crystal & case & functional & remark & surface-normal component of the infrared intensity per cell [km/mol] \\
\hline
(2×1) reconstruction of clean Si(001) & band of the Ge-Si stretch of SiH bonded to two Cl and Ge (mixed with the motion of the slab's own bonds; one mode per cell) at the reacting site after the step SiH2Cl2(g) → SiHCl2* + H* (at the two atoms of one dimer (bare Si and bare Ge)), 2.4 nm² cell & PBEsol & not checked against measurements; the product may have lower forms & 0.0 \\
hydroxylated (101) face of α-cristobalite SiO$_2$ with 4.9 OH nm⁻² present as single silanols & band of the symmetric C-H stretch of CH3 bonded to N (2 modes per cell) at the reacting site after the step O-Hf(C5H5)(NMe2)2* → O-HfH(C5H5)(NMe2)* + MeN=CH2 (earlier: HfCp(NMe2)3 binds at O-H and loses NMe2 as HNMe2), 1.6 nm² cell & r²SCAN+rVV10 & not checked against measurements; the product may have lower forms & 38 \\